DFT results

When a hafnium atom occupying an aluminum lattice site (HfAl) in ruthenium aluminide (RuAl) (Pm-3m) is calculated with RPBE (remark: not checked against measurements), the E_f − E_f,min for Hf sites, Ru-rich limit bounded by zero native defect formation energy is 0.00 eV, the E_f − E_f,min for Hf sites, Al-rich limit bounded by zero native defect formation energy is 0.00 eV and the formation energy relative to the most stable Hf site, at the midpoint of the chemical potential range is 0.00 eV.